DFT results

Si2CGe (100) [Pmn21], 6.8 Å thick film
functional: r²SCAN
E_vac − E_CBM: 4.57 eV

Pb3CdO4 [P4mm], two-dimensional crystal, number of layers: 2
functional: r2SCAN+D3(BJ)
remark: doubtful
E_vac − E_CBM: 2.75 eV

NdNaS2 (11-20) [R-3m], 4.1 Å thick film
functional: r²SCAN
E_vac − E_CBM: 3.57 eV

clinosafflorite (CoAs2), (010) slab, 11.6 Å thick film
functional: PBEsol
E_vac − E_CBM: 4.87 eV

HfCdO3 (001) [C2/m], 7.1 Å thick film
functional: PBE
E_vac − E_CBM: 3.51 eV

WMoS3Te [Pmn21], sheet, 2 layers
functional: LDA
remark: doubtful
E_vac − E_CBM: 5.44 eV

SnSeS (110) [Imma], 8.0 Å thick film
functional: revPBE+D3(BJ)
E_vac − E_CBM: 4.86 eV

CsCl-type RbBr (110), 11.5 Å thick film
functional: PBEsol
E_vac − E_CBM: 1.55 eV

W2MoS6 [Cm], two-dimensional crystal, layer count 1
functional: r2SCAN+D3(BJ)
E_vac − E_CBM: 4.17 eV

low cristobalite (SiO2), (001) slab, 12.4 Å thick film
functional: HSE06
E_vac − E_CBM: 3.94 eV
lab value: SiO2 (amorphous): electron affinity = 0.9 eV (300 K, approximate)

Y2ScAlO6 [P-6m2], (11-20) surface, 7.0 Å film
functional: LDA
E_vac − E_CBM: 2.30 eV

ordered Zr0.5Ti0.5O2 (100) [I-4m2], 3.9 Å thick film
functional: PBE
E_vac − E_CBM: 3.59 eV

SnAg2BaSe4 (010) [I222], 7.7 Å thick film
functional: r2SCAN+rVV10
E_vac − E_CBM: 4.09 eV

Bi4Sb2Se6Te3, two-dimensional crystal
functional: PBE+D3
E_vac − E_CBM: 4.83 eV

SnGe2Te3 (010) [Cm], 6.5 Å thick film
functional: PBE
E_vac − E_CBM: 4.31 eV

HfTiO4 [I41md], (110) surface, 9.4 Å film
functional: optB88-vdW
remark: doubtful
E_vac − E_CBM: 6.65 eV

SnMgO2 (010) [P21/m], 3.6 Å thick film
functional: HSE06@PBE
E_vac − E_CBM: 2.68 eV

ordered Sn0.2Ge0.8S0.2Te0.8 (11-20) [R3m], 4.2 Å thick film
functional: HSE06
E_vac − E_CBM: 3.74 eV

As2Se3, two-dimensional crystal
functional: SCAN
E_vac − E_CBM: 4.38 eV

B6C3SeS2, neutral Se-on-S antisite (Se_S) in a sheet, supercell of 36 atoms
functional: PW91
remark: doubtful
E_vac − E_CBM: 3.62 eV

GaScAlN3 (110) [I4mm], 8.6 Å thick film
functional: HSE03
E_vac − E_CBM: 2.16 eV

TlSe-type InTlS2 (100), 11.6 Å thick film
functional: r2SCAN+rVV10
E_vac − E_CBM: 4.72 eV

CaO (001), 4.8 Å thick film
functional: LDA
E_vac − E_CBM: 1.37 eV
lab value: CaO (Fm-3m): electron affinity = 1 eV

HAlO2, sheet
functional: PBE
E_vac − E_CBM: 1.42 eV